First-principles data

Within PBE0-1/3, Ga4NPAs2 (space group P-4m2, #115) is found to have a computed minimum direct band gap of 1.925 eV.
ordered FrNaTe0.75Se0.25 (space group I4mm, #107) (+3% [110] uniaxial strain, lateral dimensions fixed) was studied in HISS, where its computed minimum direct band gap equals 2.706 eV, its energy relative to the unstrained structure equals 3.218 meV per atom and its applied uniaxial stress (σ > 0 for tension) equals 0.841 GPa.